Simulation summary

Task: estimate the r²SCAN result for DyGaGe$_2$Ru$_2$Tm$_2$ (#63).
Answer: E$_{form}$ -0.8 eV atom⁻¹